First-principles data

Compound  Method  Remark  Result
amorphous P-doped SiO₂ (18 cation % P)  r²SCAN with HSE06's shift  a learned potential made the glass  theoretical Tauc bandgap Eg 7.85 eV; n at 633 nm 1.483
amorphous silicon-antimony-sulfur (20 at.% Si, 24 at.% Sb and 56 at.% S)  HSE06  a learned potential made the glass  theoretical E_gap (excl. tail states) 2.58 eV
amorphous Si₃₃.₈Y₆.₉O₂₁.₉N₃₇.₄  r²SCAN  a learned potential made the glass  total dielectric constant (electronic + ionic) 9.73
amorphous Si57Al27Y16 oxynitride with 20% N  r²SCAN with HSE06's shift  a learned potential made the glass  theoretical Tauc bandgap Eg 5.40 eV; n at 633 nm 1.746
amorphous Sb24Ge11.5S64.5  a learned potential  -  dens. 3.439 g cm⁻³; total atomic number density 35.56 atoms/nm³
amorphous boron-nitrogen (54 at.% B and 46 at.% N, 2.927 g/cc)  r²SCAN with HSE06's shift  a learned potential made the glass; this method failed a lab check: refractive index  n at 633 nm 2.362
amorphous Hf₃₆.₈O₄₂.₃N₂₀.₉  r²SCAN with HSE06's shift  a learned potential made the glass  theoretical Tauc bandgap Eg 3.40 eV; n at 633 nm 2.372
amorphous Si₃₁.₁Al₈.₈O₃₀.₁N₃₀.₁  r²SCAN+rVV10  a learned potential made the glass  dens. 2.848 g cm⁻³; elastic modulus 163 GPa; avg. CN of cations 4.05; average bond length d_avg 1.733 Å; formation energy per atom -1.95 eV/atom
amorphous Ta₁₇.₂Bi₁₅.₉O₆₆.₉  r²SCAN+rVV10  a learned potential made the glass  dens. 8.232 g cm⁻³; elastic modulus 66.3 GPa; avg. CN of cations 5.60; average bond length d_avg 2.132 Å; formation energy per atom -2.38 eV/atom
amorphous Ta/Zr-doped La₂O₃ (14 cation % Ta and 8 cation % Zr)  r²SCAN with HSE06's shift  a learned potential made the glass  theoretical Tauc bandgap Eg 5.04 eV; n at 633 nm 2.078
amorphous arsenic-antimony-selenium-sulfur (12 at.% As, 55 at.% Sb, 16 at.% Se and 17 at.% S)  r²SCAN with HSE06's shift  a learned potential made the glass  n at 1550 nm 4.805
amorphous germanium-antimony-sulfur (36 at.% Ge, 14 at.% Sb and 50 at.% S)  r²SCAN+rVV10  a learned potential made the glass  dens. 3.881 g cm⁻³; elastic modulus 31.6 GPa; average coordination number Z 2.87; average bond length d_avg 2.405 Å; formation energy per atom -0.164 eV/atom
amorphous Ti61Pb39 oxide  r²SCAN+rVV10  a learned potential made the glass  dens. 6.033 g cm⁻³; elastic modulus 60.6 GPa; avg. CN of cations 5.55; average bond length d_avg 2.172 Å; formation energy per atom -2.72 eV/atom
amorphous Si70Mg30 oxynitride with 49% N  r²SCAN+rVV10  a learned potential made the glass  dens. 2.876 g cm⁻³; elastic modulus 158 GPa; avg. CN of cations 4.23; average bond length d_avg 1.829 Å; formation energy per atom -2.01 eV/atom
amorphous germanium-selenium-sulfur (50 at.% Ge, 36 at.% Se and 14 at.% S)  r²SCAN with HSE06's shift  a learned potential made the glass  n at 1550 nm 3.763
amorphous Si₁₉.₉La₁₂.₉Mg₄.₁O₆₃.₂  r²SCAN  a learned potential made the glass  total dielectric constant (electronic + ionic) 11.3
amorphous germanium-tellurium-selenium (25 at.% Ge, 55 at.% Te and 20 at.% Se)  r²SCAN+rVV10  a learned potential made the glass  dens. 5.066 g cm⁻³; elastic modulus 18.3 GPa; average coordination number Z 2.57; average bond length d_avg 2.600 Å; formation energy per atom -0.00648 eV/atom
amorphous Si₁₈.₆B₁₆.₄K₂.₂O₆₂.₈  r²SCAN+rVV10  a learned potential made the glass  dens. 2.095 g cm⁻³; elastic modulus 36.3 GPa; avg. CN of cations 3.81; average bond length d_avg 1.696 Å; formation energy per atom -2.76 eV/atom
amorphous B₂₅.₂Al₁₂.₂Zn₃.₃O₅₉.₃  r²SCAN+rVV10  a learned potential made the glass  dens. 2.456 g cm⁻³; elastic modulus 58.8 GPa; avg. CN of cations 3.52; average bond length d_avg 1.583 Å; formation energy per atom -2.65 eV/atom
amorphous Al₁₃.₅Zr₉.₁Si₈.₇B₅.₁O₆₃.₆  r²SCAN  a learned potential made the glass  total dielectric constant (electronic + ionic) 8.12
amorphous Hf₁₇.₄Ti₁₁.₉Lu₄.₈O₆₅.₉  r²SCAN  a learned potential made the glass  total dielectric constant (electronic + ionic) 21.2
amorphous IGZO (Zn:Ga:In = 70:20:10)  r²SCAN with HSE06's shift  a learned potential made the glass  n at 633 nm 2.030
amorphous Si₂₃.₁Al₁₄.₈O₄₉.₇N₁₂.₄  r²SCAN  a learned potential made the glass  total dielectric constant (electronic + ionic) 6.11
amorphous Zn₂₃.₁Ge₈.₂W₅.₅Sn₂.₄O₆₀.₈  r²SCAN  a learned potential made the glass  total dielectric constant (electronic + ionic) 12.1
amorphous In₁₀.₅Si₁₀.₅W₇Zn₇O₆₄.₉  r²SCAN+rVV10  a learned potential made the glass  dens. 5.280 g cm⁻³; elastic modulus 69.3 GPa; avg. CN of cations 4.73; average bond length d_avg 1.917 Å; formation energy per atom -2.26 eV/atom
amorphous Ge25As10S65  a learned potential  -  dens. 2.569 g cm⁻³; total atomic number density 33.28 atoms/nm³; MCN 2.611
amorphous SiC₀.₂₅₅N₀.₅₆₄ (2.762 g/cc)  r²SCAN  a learned potential made the glass  total dielectric constant (electronic + ionic) 12.3
amorphous Ge31Si19Ga14Te36  r²SCAN+rVV10  a learned potential made the glass  dens. 4.976 g cm⁻³; elastic modulus 47.3 GPa; average coordination number Z 3.42; average bond length d_avg 2.558 Å; formation energy per atom 0.0228 eV/atom
amorphous germanium-antimony-tellurium-selenium (16 at.% Ge, 9 at.% Sb, 16 at.% Te and 59 at.% Se)  r²SCAN  a learned potential made the glass  total dielectric constant (electronic + ionic) 13.8
amorphous gallium(III) oxide  r²SCAN  a learned potential made the glass  total dielectric constant (electronic + ionic) 11.3
amorphous Ge24Sb20Te30Se26  r²SCAN with HSE06's shift  a learned potential made the glass  n at 1550 nm 3.968
amorphous Si₃₀.₆B₈.₁O₃₆.₇N₂₄.₅  r²SCAN with HSE06's shift  a learned potential made the glass  theoretical Tauc bandgap Eg 4.90 eV; n at 633 nm 1.705